Q: What does r2SCAN shifted to the HSE06 gap + SOC give for alpha-uranium oxytetrafluoride?
A: The onset of direct absorption at 1 per μm is 4.40 eV, the theoretical onset above band gap is 0.07 eV, the onset of direct absorption at 10 per μm is 5.49 eV, the direct absorption at 589 nm is 0.00 per μm and the efficiency of an ideal solar cell 0.5 μm thick by direct absorption is 0.0 %.